Within GGA-PBEsol, the band of the skeletal bend at C bonded to three C and Ru (mixed with the symmetric Ru-C stretch of C bonded to three C and Ru; C-C stretch of CH3 bonded to C; the 2nd highest in wavenumber of 4 such; one mode per cell) at the reacting site after the step O-H* + Ru(EtCp)(dmpd) → O-Ru(dmpd)* + EtCpH (dmpd = 2,4-dimethylpentadienyl) on α-cristobalite SiO2(101) with 4.9 single silanols per nm² (1.6 nm² cell) (remark: such values missed their lab check in r2SCAN+rVV10; the product may have lower forms) is found to have a harmonic wavenumber of 600 cm-1.